Simulation summary

At the r²SCAN level, Ca4ZnTe4S in Immm shows a hole conductivity effective mass (directional harmonic mean) of 0.408 m₀.
At the r²SCAN level, PbSnS2 in Amm2 (+2% biaxial strain in the (001) plane, other dimensions held) shows a hole conductivity effective mass (directional harmonic mean) of 0.241 m₀.
At the r2SCAN+D3(BJ) level, Hf2Sn3Se10 in P-3m1, no. 164 shows a hole conductivity effective mass (directional harmonic mean) of 0.314 m₀.
At the PBEsol level, SnHg3S4 in Pmm2, no. 25 shows a hole conductivity effective mass (directional harmonic mean) of 1.318 m₀ and a relative energy vs. I-42m ordering of 3.947 meV per atom.
According to r2SCAN+D3(BJ), C8H6I4 in P-1 (at 3 GPa) has a hole conductivity effective mass (directional harmonic mean) of 0.852 m₀.
At the MS1 level, Kr in Fm-3m, no. 225 (at 4 GPa) (remark: doubtful) shows a hole conductivity effective mass (directional harmonic mean) of 1.270 m₀.
According to rVV10, C4H8N2O2Se in P-1, no. 2 (remark: doubtful) has a hole conductivity effective mass (directional harmonic mean) of 3.338 m₀.
At the r²SCAN level, Zn2LiGaSe4 in Amm2, no. 38 shows a hole conductivity effective mass (directional harmonic mean) of 0.497 m₀ and a median optical transition energy E_med of 5.760 eV.